Simulation summary

Compound	Space group	System	Functional	Remark	Energy of substitution [eV]
TaRhNiZn	I-4m2	W substituting for Ta, 1 in 8	r²SCAN	-	1.48
Bi2Te3-type In2Te3	R-3m	Y atom occupying an In lattice site, substitution level 1/14	rVV10	doubtful: it relaxed to a cell whose proportions differ from the given one's by over 8%	-2.36
Mo1 S3 Se1 Ta1	Cm	F atom occupying a S lattice site (site 1 of 3), substitution level 1/18	rVV10	-	-1.84
Mg3 Pd4 Sb1	R-3m	As atom occupying a Sb lattice site, substitution level 1/4	r²SCAN	-	0.46
wurtz-kesterite Ag2ZnSiS4	-	As atom occupying a S lattice site (site 2 of 4), substitution level 1/16	r2SCAN+D3(BJ)	-	2.15
A15 Cr3Ge	-	Sb atom occupying a Ge lattice site, substitution level 1/8	LDA	-	1.57
Co1 Rh3	P6_3/mmc	Pt atom occupying a Rh lattice site, substitution level 1/18	PET-OMat-S (machine-learned potential)	-	-0.17
C1 Sc5 Se4	I4/m	I atom occupying a Se lattice site, substitution level 1/12	HSE06	-	2.74
PtTe	R-3m	W substituting for Pt, 1 in 14	OFR2	doubtful: it includes the strain energy of another functional's geometry	1.80
Ge4 Ir3 La2 Mg1	C222	Sb atom occupying a Ge lattice site (site 1 of 3), substitution level 1/12	HSE06	-	0.27
Pt1 Ti3	Pm-3n	Re atom occupying a Ti lattice site, substitution level 1/24	mBEEF	doubtful: it includes the strain energy of another functional's geometry	-0.16
Hf3 Pd3 Zn2	P6_3/mcm	Ni atom occupying a Zn lattice site, substitution level 1/8	PBEsol	-	0.60
C5 Y4	Pbam	P atom occupying a C lattice site (site 1 of 3), substitution level 1/20	HSE06	doubtful: it includes the strain energy of another functional's geometry	-2.01
Au1 In1 Pd2	P4/mmm	Zn atom occupying an Au lattice site, substitution level 1/8	PET-OMat-S (machine-learned potential)	-	-0.23
Mg2 N3 Ta1	C2/m	Mo atom occupying a Ta lattice site, substitution level 1/6	TM	doubtful: it includes the strain energy of another functional's geometry	2.85
La2 Mg1 Pt3 Sn4	C222	Ga atom occupying a Sn lattice site (site 3 of 3), substitution level 1/12	PET-OMAD-S (machine-learned potential)	-	-0.01